r2SCAN meta-GGA run on cubic intermetallic Os3Be17 (Im-3, #204) finished: Fermi-level density of states = 0.13 per eV per atom
r2SCAN meta-GGA run on orthorhombic SrLa3Cu2O8 (strontium lanthanum copper oxide) (Amm2, #38) finished: Fermi-level density of states = 0.060 per eV per atom
r2SCAN+rVV10 run on tetragonal LaAuSb2 (lanthanum gold antimonide) (I4/mmm, #139) finished: Fermi-level density of states = 0.23 per eV per atom
r2SCAN meta-GGA run on monoclinic CaYRu2Si4 (calcium yttrium ruthenium silicide) (Pm, #6) finished: Fermi-level density of states = 0.33 per eV per atom